First-principles data

* Se3 Sr1 Y2 (P-3m1, No. 164): r²SCAN B_0 67 GPa
* clinopyroxene SrCoGe2O6: r²SCAN B_0 111 GPa